Calculations on gaseous nPrOH⁺ (doublet, cation of: 1-propanol) with ωB97X-D3(BJ) yield a highest integrated spin density on one CH2 moiety (Hirshfeld partitioning) of 0.35 and a Hirshfeld spin population of the OH fragment of 0.28.